The W$_\text{Hf}$–Sn$_\text{Hf}$ center in monoclinic HfO$_{2}$ (P2$_{1}$/c, monoclinic) (charge -2, spin 1, about C1 symmetry, nucleus: Hf with 7 O at 2.04 to 2.24 Å, 3.39 Å from the atom with the most spin) was studied in DD-PBE0 on HSE06 geometries (remark: hardly checked against measurements for such a metal; the isotropic part lacks core polarization), where its isotropic hyperfine coupling constant of ¹⁷⁷Hf equals 9.18 MHz and its ¹⁷⁷Hf dipolar HFC A$_{dip}$ (A∥ = A$_{iso}$ + 2A_dip) equals 0.26 MHz. The O$_\text{i}$–W$_\text{Hf}$ center in ordered Hf$_{0.5}$Zr$_{0.5}$O$_{2}$ (Pc, monoclinic) (polar orthorhombic phase, Hf and Zr in alternate (001) planes, charge -2, spin 1, about C1 symmetry, nucleus: Hf with 7 O at 2.04 to 2.25 Å, 3.59 Å from the atom with the most spin) was studied in DD-PBE0 on HSE06 geometries (remark: hardly checked against measurements for such a metal; the isotropic part lacks core polarization), where its isotropic hyperfine coupling constant of ¹⁷⁷Hf equals 6.87 MHz and its ¹⁷⁷Hf dipolar HFC A$_{dip}$ (A∥ = A$_{iso}$ + 2A_dip) equals 0.39 MHz.